{"formula": "baddeleyite (zirconium dioxide)", "case": "V(O)-Sc(Zr), charge 0, spin 1/2, on the O site with 3 Zr at a mean 2.09 Å, about C1 symmetry, nucleus: O with 3 Zr at 2.11 to 2.30 Å and 1 Sc at 2.22 Å, 4.44 Å from the atom with the most spin", "xc": "HSE", "principal ¹⁷O hyperfine value (smallest in size) [MHz]": -3.65, "principal ¹⁷O hyperfine value (middle in size) [MHz]": -4.10, "principal ¹⁷O hyperfine value (largest in size) [MHz]": -15.0, "core-polarization part of the isotropic ¹⁷O hyperfine coupling [MHz]": 2.20}
{"formula": "monoclinic hafnia", "sg": "#14", "case": "S(O)-Lu(Hf), charge 0, spin 1/2, on the O site with 3 Hf at a mean 2.08 Å, about C1 symmetry, nucleus: O with 3 Hf at 2.08 to 2.15 Å, 2.57 Å from the atom with the most spin", "xc": "HSE", "remark": "this charge is never the stable one", "principal ¹⁷O hyperfine value (smallest in size) [MHz]": -2.02, "principal ¹⁷O hyperfine value (middle in size) [MHz]": -2.27, "principal ¹⁷O hyperfine value (largest in size) [MHz]": -17.1, "core-polarization part of the isotropic ¹⁷O hyperfine coupling [MHz]": 3.89}
{"formula": "alpha-Al2O3", "sg": "R-3c", "case": "Ca on Al's site next to Zr on Al's site, charge +2, spin 1, about C1 symmetry, nucleus: O with 3 Al at 1.87 to 1.94 Å, 1 O at 2.13 Å and 1 Ca at 2.14 Å, 2.13 Å from the atom with the most spin", "xc": "HSE", "principal ¹⁷O hyperfine value (smallest in size) [MHz]": 2.88, "principal ¹⁷O hyperfine value (middle in size) [MHz]": 3.00, "principal ¹⁷O hyperfine value (largest in size) [MHz]": -107, "core-polarization part of the isotropic ¹⁷O hyperfine coupling [MHz]": 30.7}
{"formula": "β-gallium(III) oxide", "sg": "#12", "case": "In(Ga)-Be(Ga), charge +1, spin 1, on the Ga site with 4 O at a mean 1.84 Å and the Ga site with 6 O at a mean 2.00 Å, about C1 symmetry, nucleus: O with 1 Be at 1.73 Å and 2 Ga at 1.93 to 2.11 Å, 2.59 Å from the atom with the most spin", "xc": "HSE", "principal ¹⁷O hyperfine value (smallest in size) [MHz]": 22.5, "principal ¹⁷O hyperfine value (middle in size) [MHz]": 22.9, "principal ¹⁷O hyperfine value (largest in size) [MHz]": -147, "core-polarization part of the isotropic ¹⁷O hyperfine coupling [MHz]": 49.0}